DFT results

DFT (PBE) run on LiCaSb [Pnma] finished: density = 3.78 g/cm3, formation energy ΔEcp relative to the most competing phases = -110 meV/atom, cohesive energy Ec = 3.02 eV per atom
r²SCAN+U run on MoClF2 [#9] finished: density = 4.15 g/cm3, formation energy ΔEcp relative to the most competing phases = 67 meV/atom
DFT (PBE) run on lithium hexafluorostannate [#12] finished: density = 2.78 g/cm3, formation energy ΔEcp relative to the most competing phases = -117 meV/atom, cohesive energy Ec = 4.22 eV per atom
DFT (r2SCAN) run on LiTi2V2O6 [#5] finished: density = 4.67 g/cm3, formation energy ΔEcp relative to the most competing phases = 18 meV/atom, cohesive energy Ec = 6.20 eV per atom, electronic DOS g(EF) = 0.04 per eV per atom
DFT (r2SCAN) run on Gd6CoCuCd [#71] finished: density = 8.12 g/cm3, formation energy ΔEcp relative to the most competing phases = 8 meV/atom, cohesive energy Ec = 3.89 eV per atom, electronic DOS g(EF) = 0.68 per eV per atom
DFT (r2SCAN) run on CaSi2CN2 [#36] finished: density = 3.30 g/cm3, cohesive energy Ec = 5.73 eV per atom
DFT (r2SCAN) run on KCaCo2N2 [#115] finished: density = 3.70 g/cm3, formation energy ΔEcp relative to the most competing phases = 79 meV/atom, cohesive energy Ec = 3.99 eV per atom, electronic DOS g(EF) = 0.39 per eV per atom
r²SCAN+rVV10 run on KSr2LaTe4 [#11] finished: density = 4.76 g/cm3, formation energy ΔEcp relative to the most competing phases = 51 meV/atom, cohesive energy Ec = 4.22 eV per atom
r²SCAN+rVV10 run on LuCuAs2 [#129] finished: density = 9.14 g/cm3, formation energy ΔEcp relative to the most competing phases = -17 meV/atom, cohesive energy Ec = 4.58 eV per atom, electronic DOS g(EF) = 0.18 per eV per atom
DFT (r2SCAN) run on CaRuSiH [#129] finished: density = 4.29 g/cm3, formation energy ΔEcp relative to the most competing phases = 105 meV/atom, cohesive energy Ec = 4.48 eV per atom, electronic DOS g(EF) = 0.29 per eV per atom
r²SCAN+U run on Sr2CrMoO6 [#12] finished: density = 5.77 g/cm3, formation energy ΔEcp relative to the most competing phases = -8 meV/atom
r²SCAN+U run on CoHfF6 [#148] finished: density = 4.92 g/cm3, formation energy ΔEcp relative to the most competing phases = 15 meV/atom